First-principles data

CsRb2Ag3As2 (No. 166) / PET-MAD-S 1.6+D3(BJ) (machine-learned potential) / elastic constant C44 14.11 GPa / highest zone-centre vibration of the computed cell 233.9 cm⁻¹ / energy of mixing from Cs3Ag3As2 and Rb3Ag3As2 in the R-3m structure -15.40 meV/atom / Poisson's ratio (Hill average) 0.306 / longitudinal speed of sound in a polycrystal 2.735 km/s / transverse speed of sound in a polycrystal 1.447 km/s
Pt3SeS5 (Cm) / PET-OMat-S+D3(BJ) (machine-learned potential) (remark: doubtful: it relaxed to a cell whose proportions differ from the given one's by over 8%) / shear modulus (Hill average) 47.64 GPa / Young's modulus (Hill average) 114.5 GPa / Poisson's ratio (Hill average) 0.202